second intermediate in the aqueous cleavage of the Ta-N bond of TaO(OH)2-NHTaO(OH)2 (a cluster model of the oxidised surface of a nitride of Ta) by H3PO4, 3 further explicit waters, etchant at 1 mol/L, a path on which the metal first binds the new group; at this point: with the bond whole and a new group other than water on the metal
functional: B3LYP-D4/C-PCM
Ta-N distance (bond to the leaving group): 2.266 Å

gas-phase formation of Ta(NH2)4I and HI from Ta(NH2)3I2 and NH3 by protonolysis
functional: ωB97X-D3(BJ)
Ta-N distance (new bond in the first product): 1.96 Å
Ta-N Mayer bond order (new bond in the first product): 1.31
Hirshfeld charge on the Ta in the first product: 0.70 e
H-I distance (new bond in the second product): 1.61 Å
H-I Mayer bond order (new bond in the second product): 0.99

product complex of the gas-phase protolysis Ta((CH3)3CN)(N(CH3)2)3 + (CH3)3CNH2 → Ta((CH3)3CNH)((CH3)3CN)(N(CH3)2)2 + HN(CH3)2, multiplicity: singlet
functional: ωB97X-D3(BJ)
Ta-N distance (bond that the reaction breaks): 2.48 Å
Ta-N Mayer bond order (bond that the reaction breaks): 0.26
H-N distance (bond that the reaction breaks): 2.79 Å
H-N Mayer bond order (bond that the reaction breaks): 0.00
Ta-N distance (bond that the reaction forms): 2.06 Å
Ta-N Mayer bond order (bond that the reaction forms): 1.04

gas-phase formation of Ta(CH3O)(NH2)4 and CH3OH from Ta(CH3O)2(NH2)3 and NH3 by protonolysis
functional: ωB97X-D3(BJ)
Ta-N distance (new bond in the first product): 2.01 Å
Ta-N Mayer bond order (new bond in the first product): 1.13
Hirshfeld charge on the Ta in the first product: 0.76 e
H-O distance (new bond in the second product): 0.96 Å
H-O Mayer bond order (new bond in the second product): 0.98